DFT results

Cu2ZnSiSe2Te2 (space group Fmm2) (+2% [001] uniaxial strain) was studied in LDA (remark: doubtful: differences from other cells or methods may come from unequal k-meshes, smearings or other settings), where its lowest Γ-point phonon frequency excluding acoustic modes (imaginary reported as negative) equals 57.28 cm^-1.